## gaseous WO2F
PBE0-D3(BJ) results
center-to-ligand W-F distance: 1.859 Å
center-to-ligand W-O distance: 1.693 Å
partial charge on the central W from intrinsic atomic orbitals: 1.68 e
Bader atomic charge at the W centre: 2.46 e

## gaseous WF3(OH), name: trifluoro(hydroxo)tungsten
ωB97X-D3(BJ) results
distance between the central W atom and a coordinating F atom: 1.841 Å
d(W–O): 1.823 Å
min ∠F-W-F: 89 °
largest ∠F–W–F: 160 °
smallest fluorine–tungsten–oxygen angle: 94 °
largest ∠F–W–O: 159 °

## the gas-phase abstraction WOF4 + H → WOF3 + HF
ωB97X-D3(BJ) results
distance between the W and F atoms of the reacting bond in the first reactant: 1.85 Å
Mayer bond order (MBO) of the reactive W–F bond in the first reactant: 1.02
Hirshfeld atomic charge on tungsten in reactant 1: 1.01 e

## the transition state of the gas-phase reaction WF6 + cyclo[CH2SiH2CH2SiH2] → W(CH2SiH2CH2SiH2F)F5, singlet path; second reactant: a molecular model of a carbosilane ring of two Si; surface modeled: a low-k organosilicate
ωB97X-D3(BJ) results
W···F separation in the bond undergoing cleavage: 2.03 Å
Mayer bond order for the W-F bond being cleaved: 0.59
Si···C separation in the bond undergoing cleavage: 2.09 Å
Mayer bond order for the Si-C bond being cleaved: 0.66
interatomic distance R(W-C) of the incipient bond: 2.36 Å
Mayer bond index for the forming W-C bond: 0.60